Mn-Co compound Mn3Co4 (space group #166) by r2SCAN (remark: doubtful: it includes the strain energy of another functional's geometry) -> energy of formation 0.46 eV per atom